Simulation summary

When Na2H4InO4I [P4/nmm] is calculated with HSE06 hybrid DFT, the computed E_g^dir is 4.416 eV and the hole effective mass (harmonic mean over directions) is 1.570 m_0.

We ran MS-PBEl on La2PdMgSb2O2 [P-4m2] (remark: doubtful: it includes the strain energy of another functional's geometry) and found that its ΔH_f is -1.89 eV per atom.

When Li2CaZrAs4 [P4mm] is calculated with DFT (PBEsol), the computed band gap E_g is 0.00 eV.

When ordered Ga0.875Al0.125S [P3m1] is calculated with vdW-DF2, the ΔH_f is -0.81 eV per atom.